| Crystal | Space group | Case | Theory | Result |
|---|---|---|---|---|
| Mo₈W₂Nb | C2/m, No. 12 | (100) surface, 11.2 Å thick film | vdW-DF2 | computed band gap 0.00 eV |
| Al₂NiCo | P4/mmm, No. 123 | - | MACE-MPA-0 (machine-learned potential) | volume 11.8 A^3/atom |